First-principles data

Task: estimate the HSE result for Ag2HgSiTe2Se2 in C2.
Answer: E_f -0.3 eV per atom

Task: estimate the Meep, on r2SCAN result for Ti6VO12 in R-3, no. 148.
Answer: extinction ratio of the wire grid at 193 nm 35.3 dB and TM transmittance of the wire-grid polarizer at 193 nm 23 %

Q: What does r²SCAN give for La2Al4O9 in Pbam, no. 55?
A: The elastic shear modulus is 75 GPa and the elastic modulus (E) is 190 GPa.

Task: estimate the r²SCAN result for Hf2CN in R-3m, no. 166.
Answer: E_f -1.6 eV per atom